DFT results

When a Si dangling bond (backed by three Si, a model of the Pb1 centre) near the interface of Si$_{4}$O$_{5}$N$_{2}$ layer on Si(001) (1.0 Å into the Si from interface 2, total charge 0, reaction: Si• + H2O → Si-OH + H) is calculated with r²SCAN+rVV10 + transition-state theory with a kT/h prefactor (remark: one path at one site in one model; the bonds that change differ from those named; the released atom ends up bonded, not free; not checked against measurements), the log10 of the reverse-reaction rate per second with zero-point vibrational energy correction, 125 °C is 7.7 and the log10 of the reverse-reaction rate per second with zero-point vibrational energy correction, 400 °C is 10.1. When a Si dangling bond (backed by three Si, a centre of the Pb family) near the interface of SiO$_{2}$ layer on Si(110) (0.9 Å into the Si from interface 1, total charge 0, reaction: Si• + NH3 → Si-NH2 + H) is calculated with RPBE + transition-state theory with a kT/h prefactor (remark: one path at one site in one model; the released atom ends up bonded, not free; an end point may not be fully relaxed; more than one step, with one saddle converged; not checked against measurements), the log10 of the reverse-reaction rate per second with zero-point vibrational energy correction, 125 °C is 8.8 and the log10 of the reverse-reaction rate per second with zero-point vibrational energy correction, 400 °C is 10.7.